First-principles data

According to r2SCAN+rVV10 on r2SCAN geometries, decohesion between adjacent (0001) planes in CSi [P63mc, hexagonal] (polytype: 6H, atomic plane spacing at cut: 1.89 Å, terminations: Si on one face, C on the other) (remark: not checked against measurements) has a σ_max of the rigid traction–separation curve (estimated at the r²SCAN peak position) of 58.3 GPa.